Computed values

According to r2SCAN meta-GGA, the lithium silver phosphide Li2AgP (P63/mmc) (at 4.5 gigapascals) has a volume change of -6.826 %.

According to DFT (PBE), chalcopyrite CuGaSe2 (at 1 gigapascals) has a volume change of -1.629 %.

According to DFT (PBE), BiRuLa2O6 (R3) (at 5 GPa) (remark: doubtful: the cells may differ in a second way, such as a distortion that only some of them made, so their differences needn't come from the stated change) has a volume change of -6.278 %.

According to DFT (PBEsol), the titanium tantalum oxide TiTaO4 (P-4m2) (at 16 gigapascals) has a volume change of -6.756 %.

According to DFT (PBE), Ti2PN (P4/mmm) (at 9 gigapascals) has a volume change of -4.612 %.

According to DFT-LDA, the hafnium zirconium titanium sulfide Hf2ZrTiS8 (P-42m) (at 7.5 gigapascals) has a volume change of -5.678 %.

According to DFT (PBE), Mg2SSe (P3m1) (at 4 gigapascals) has a volume change of -6.728 %.

At the DFT (PBEsol) level, InScO3 (R3c) (at 20 GPa) shows a volume change of -9.226 %.